Computed values

Hf2InC MAX phase (P63/mmc), at 16 GPa | DFT (PBEsol) | atomic volume: 15.7 Å³ per atom
cubic Li₃As (Fm-3m, #225) | hybrid DFT (HSE06) | calculated energy band gap: 1.82 eV
tetragonal Hf₄CN (I-4m2, #119) | OFR2 (remark: doubtful: it includes the strain energy of another functional's geometry) | E_form: -1.07 eV per atom
Mo4S3SeTe4 (P3m1), +1.6% biaxial strain in the (0001) plane, other dimensions held | rVV10 | energy relative to the unstrained structure: 6.381 meV per atom | average in-plane stress (tensile positive): 2.711 GPa